First-principles data

[derived from the RPA on the spins' coupling (on r²SCAN+U's orbitals)] orthorhombic yttrium orthochromite: RPA energy of the ferromagnetic state relative to the most stable antiparallel order = 28 meV per magnetic atom
[derived from the RPA on the spins' coupling (on r²SCAN+U's orbitals)] β-BaVSi2O7 (remark: too small to rank the orders): RPA energy of the ferromagnetic state relative to the most stable antiparallel order = 1 meV per magnetic atom
[derived from the RPA on the spins' coupling (on r²SCAN+U's orbitals)] KCrF3 [I4/mcm]: RPA energy of the ferromagnetic state relative to the most stable antiparallel order = 8 meV per magnetic atom
[derived from the RPA on the spins' coupling (on r²SCAN+U's orbitals)] triclinic PbCuF6 [P-1] (remark: too small to rank the orders): RPA energy of the ferromagnetic state relative to the most stable antiparallel order = 0.2 meV per magnetic atom
[derived from the RPA on the spins' coupling (on r²SCAN+U's orbitals)] rhombohedral PbNiF6 [R-3] (remark: too small to rank the orders): RPA energy of the ferromagnetic state relative to the most stable antiparallel order = 2 meV per magnetic atom
[derived from the RPA on the spins' coupling (on r²SCAN+U's orbitals)] tetragonal CuCdF4 [I4/mcm] (remark: too small to rank the orders): RPA energy of the ferromagnetic state relative to the most stable antiparallel order = -0.7 meV per magnetic atom
[derived from the RPA on the spins' coupling (on r²SCAN+U's orbitals)] monoclinic NaCu3F7 [C2/c]: RPA energy of the ferromagnetic state relative to the most stable antiparallel order = 11 meV per magnetic atom
[derived from the RPA on the spins' coupling (on r²SCAN+U's orbitals)] Li4Mn3O8 [C2/m] (remark: too small to rank the orders): RPA energy of the ferromagnetic state relative to the most stable antiparallel order = 2 meV per magnetic atom
[derived from the RPA on the spins' coupling (on r²SCAN+U's orbitals)] tetragonal NiTiTeO6 [P42nm] (remark: too small to rank the orders): RPA energy of the ferromagnetic state relative to the most stable antiparallel order = 4 meV per magnetic atom
[derived from the RPA on the spins' coupling (on r²SCAN+U's orbitals)] tetragonal Sr2FeO3Br [P4/nmm]: RPA energy of the ferromagnetic state relative to the most stable antiparallel order = 164 meV per magnetic atom
[derived from the RPA on the spins' coupling (on r²SCAN+U's orbitals)] Ti3O(PO4)3 [P21/m]: RPA energy of the ferromagnetic state relative to the most stable antiparallel order = 24 meV per magnetic atom